Computed values

Formula  Space group  Theory  Result
TiLiSi2O6 clinopyroxene  C2/c, No. 15  DFT-HSE06  computed minimum direct energy gap 2.94 eV
InZn2Au4Mg  R-3m, No. 166  DFT-r2SCAN  Bader volume averaged over Mg sites 5.4 Å³; Bader volume averaged over Au sites 22.8 Å³; Bader volume averaged over Zn sites 12.6 Å³; Bader volume averaged over In sites 16.0 Å³